Simulation summary

1. Ge1 S1 Se5 Sn2, 2D form: GGA-PBE (remark: doubtful) electron affinity 5.20 eV
2. C1 Si6 Sn1 [R3m, #160], (11-20) surface plane, 3.7 Å thick: GGA-PBEsol electron affinity 4.55 eV